First-principles data

crystal  space group  case  theory  result
rhombohedral SrCaPd  No. 160  -  r²SCAN  density 3.67 g/cm³; cohesive energy 3.07 eV/atom; states at Fermi level 0.394 per eV per atom
rhombohedral Pb2LuNbO6  No. 146  compare: mixture  RPBE against the same mixture  energy in RPBE above the mixture of its competing phases 41 meV per atom
hexagonal Y3TiSb5  No. 193  -  r2SCAN+rVV10  net moment 0.00 μB per atom
monoclinic Sc2BrCl2  No. 12  -  HSEsol  calculated band gap 1.05 eV
orthorhombic InOBr  No. 59  -  rev-vdW-DF2  energy of formation -1.31 eV per atom
cubic CaSm3C  No. 221  -  PBEsol  energy to lift an f electron into the empty bands, in the Hubbard-I limit 5.1 eV
tetragonal SrZrO3  -  -  r²SCAN  net moment 0.00 μB per atom
orthorhombic MoCo2B4  No. 71  -  r²SCAN  density 7.53 g/cm³; energy above competing phases 12 meV/atom; cohesive energy 6.04 eV/atom; states at Fermi level 0.26 per eV per atom